First-principles data

crystal  system  theory  remark  core-level Ga 2p binding-energy shift (relative to its element's mean in the defect-free film) [eV]
amorphous InGaZnO4 (a-InGaZnO4)  Ga atom (neighbours O at 1.83, 1.86, 1.87, 2.04 and 2.06 Å; nearest metal Ga at 2.82 Å), melt-quench model no. 3, without defects  LAK ΔSCF on r2SCAN geometries  not checked against measurements; a learned potential made the glass  -0.23